compound; case; theory; C–H distance in the transition state, breaking bond [Å]; abs(ν_imag) at the TS, rigid slab [1/cm]; net adsorbate charge at the transition state from Bader analysis [e]; zero-point energy correction to the forward activation energy [eV]
reaction Ru(acac)3* → Ru(CH3C(O)CHC(CH2)O)(acac)2* + H* on Ru(0001) precovered with 3.8 NH per nm²; 1.59 nm² cell, acac: acetylacetonate; rev-vdW-DF2; 1.42; 799; -1.27; -0.16